DFT results

α-Al₂O₃ (space group R3̄c), Hf–Hf defect pair (Hf_Al–Hf_Al), charge +1, spin 1/2, about D3 symmetry, nucleus: Hf with 6 O at 2.01 to 2.15 Å, part of the defect and with the most spin, mean of 2 alike by HSE06 (remark: hardly checked against measurements for such a metal; the orbital term is left out, and may be large; the isotropic part lacks core polarization) -> isotropic ¹⁷⁷Hf hyperfine coupling a 20.0 MHz, axial ¹⁷⁷Hf hyperfine coupling b (A∥ = a + 2b) 5.25 MHz
gas-phase ion-pair formation e⁻ + CrO2(NMe2)2 → CrO(NMe2)2⁺ + O⁻ + e⁻ by ωB97M-V//ωB97X-D3(BJ) (remark: not checked against measurements; the double hybrid and the other functionals disagree; spin-contaminated) -> thermochemical threshold energy at 0 K 10.16 eV
inward diffusion of O at the Si/Ti-terminated TiSi(210) surface, axes b < c < a, the most weakly bound atom of an adsorbed layer of 5.1 O atoms/nm² (5 per cell), with the others left on the surface, from its most stable site up to 2.15 Å deep to that 2.15 to 4.3 Å deep by r²SCAN+rVV10 on rescaled rev-vdW-DF2 geometries (remark: not checked against measurements; not the effective barrier, as the route passes a lower minimum that would trap the atom) -> energy of the saddle point relative to the starting site (without zero-point energy) 1.38 eV
m-O₂Zr, Ta interstitial (Taᵢ) by HSE06 (remark: a lower state may be missing; spin-orbit coupling matters here, and is left out; less sure for a partly filled d or f shell; the host's gap may be too narrow; this method missed its lab check) -> transition level above valence band (+1/0) 4.40 eV, transition level below conduction band (+1/0) 0.89 eV, transition level above valence band (0/-1) 4.72 eV, transition level below conduction band (0/-1) 0.57 eV